formula & space group & system & functional & remark & net magnetization [μB per atom] & experiment \\
\hline
MgV2Rh3 & P4/mmm & - & rSCAN & - & 0.35 & - \\
MnRu2Bi & Fm-3m & same cell size and shape as MnRu2Sb & DFT (r2SCAN) & - & 1.03 & - \\
CrAgTe4 & P2/m & - & hybrid DFT (HSE06) & not the ground state & 0.50 & - \\
SrCaFe4Ge4 & Cmmm & - & DFT (r2SCAN) & - & 1.06 & - \\
La2Mn2O3Te2 & I4/mmm & - & DFT (r2SCAN) & - & 0.00 & - \\
TiFe2Co2Au & Imm2 & (001) plane strained biaxially by +1% & DFT-PBEsol & doubtful & 1.00 & - \\
CrAu3 & Pm-3m & same cell size and shape as CrIr3 & DFT-PBEsol & - & 1.11 & - \\
VFeO3 & R3c & - & DFT-PBEsol & doubtful & 0.60 & VFeO3 (phase not stated): saturation moment per atom 0.03 μB (4.2 K, at 11 kG, weak net moment, vibrating coil magnetometer) \\